DFT results

Q: What does HISS give for interstitial Ga near the a-HfO2/a-In3GaZn2O8 interface (3.5 Å into the amorphous HfO2 from interface 1, bonded to 5 O at charge +3, bonded to 1 Hf + 3 O at charge +1) (remark: one site in one model; a metastable level in HSE06; not converged with the cell's size; the same calculation in HSE06 missed its lab check)?
A: The ε(+2/+1) − E_VBM, a-In3GaZn2O8 is 2.84 eV.